According to r2SCAN+D4, the P_Se defect in Al2MgSe4 in P-42m, No. 111 (1 out of 16) has a net spin magnetization integrated over the cell of 1 μ_B and a maximum local spin moment of 0.464 μ_B.

At the TPSS level, the v_Ta⁰ defect (site 1 of 3) in Ta5CN4 in P-6m2, No. 187 (40-atom host supercell) shows a near-Fermi-level density of states (DOS, window half-width ≈ 0.4 eV) of 0.266 states/eV per atom.

At the hybrid DFT (HSE06) level, ordered Sn0.5Ge0.5Se0.5Te0.5 in Cc, No. 9 shows a calculated minimum direct energy gap of 0.300 eV.

According to TM, MnSn2Te4 in C2/m, No. 12 (remark: doubtful: it includes the strain energy of another functional's geometry) has a heat of formation of -0.2 eV atom⁻¹.